PBEsol predicts that Y6SiSe3S2 (space group C2/m, #12) has a D(E) averaged from about 0.4 eV below to about 0.4 eV above EF of 0.373 states/eV per atom.

PBEsol predicts that Pd substituting for Al in V3Al (space group Pm-3n) (1 in 8) has a D(E) averaged from about 0.4 eV below to about 0.4 eV above EF of 1.366 states/eV per atom and a highest spin moment of any atom of 0.000 μB.

HSE06 gives MnPt2Ag (space group P2/m) a D(E) averaged from about 0.4 eV below to about 0.4 eV above EF of 0.322 states/eV per atom and a highest spin moment of any atom of 4.386 μB.

r2SCAN+SOC gives a neutral vacant N site in Zr6CN (space group P-31c, #163) (32-atom cell) a D(E) averaged from about 0.4 eV below to about 0.4 eV above EF of 0.852 states/eV per atom.

N12 predicts that a neutral vacant Nb site (site 3 of 6) in Nb14WPt (space group Cmmm, #65) (32-atom cell) has a D(E) averaged from about 0.4 eV below to about 0.4 eV above EF of 1.093 states/eV per atom.

r2SCAN predicts that substitutional Cl on the Se site (site 2 of 8) in ordered PtSe1.6Te0.4 (space group P3m1, #156) (1 in 32) has a D(E) averaged from about 0.4 eV below to about 0.4 eV above EF of 0.313 states/eV per atom.

HSE06+D3(BJ) gives NbSnTe2SSe (space group Pm, #6) a D(E) averaged from about 0.4 eV below to about 0.4 eV above EF of 0.272 states/eV per atom.

r2SCAN gives VMo (space group Fd-3m, #227) a D(E) averaged from about 0.4 eV below to about 0.4 eV above EF of 0.877 states/eV per atom.

r2SCAN gives substitutional Cl on the Se site (next to 1 Hf and 2 Ti) in a sheet of HfTi2VSe8 (1 in 16) a D(E) averaged from about 0.4 eV below to about 0.4 eV above EF of 0.268 states/eV per atom, a spin polarisation of the electronic states near the Fermi level of 70.50 %, a total spin moment per cell of 3.306 μB and a highest spin moment of any atom of 1.597 μB.

r2SCAN predicts that ZrVMoGa4 (space group I-4m2, #119) has a D(E) averaged from about 0.4 eV below to about 0.4 eV above EF of 0.494 states/eV per atom, a Hill-averaged shear modulus GH of 91.15 GPa, a polycrystalline Young's modulus (Hill) of 228.6 GPa, a ΔE_mix vs. I4/mmm ZrV2Ga4 and I4/mmm ZrMo2Ga4 of -12.64 meV atom⁻¹, a Hill-averaged Poisson ratio of 0.254 and a longitudinal sound velocity vl (polycrystalline) of 5.942 km s⁻¹.

WC predicts that Ti2Al5 (space group I4/mmm, #139) has a D(E) averaged from about 0.4 eV below to about 0.4 eV above EF of 0.692 states/eV per atom.

r2SCAN predicts that substitutional Sb on the Ge site (site 1 of 4) in Ni6PtGe4 (space group P3m1, #156) (1 in 12) has a D(E) averaged from about 0.4 eV below to about 0.4 eV above EF of 0.465 states/eV per atom.